Computed values

BeSe (F-43m), in tension along [110], other stresses relaxed; r2SCAN meta-GGA; distance between the Be-Se neighbours that the load stretches most (at 0% tensile strain): 2.238 Å; distance between the Be-Se neighbours that the load stretches most (at 1% tensile strain): 2.247 Å; distance between the Be-Se neighbours that the load stretches most (at 2.5% tensile strain): 2.261 Å; distance between the Be-Se neighbours that the load stretches most (at 5% tensile strain): 2.285 Å; distance between the Be-Se neighbours that the load stretches most (at 7.5% tensile strain): 2.312 Å; distance between the Be-Se neighbours that the load stretches most (at 10% tensile strain): 2.340 Å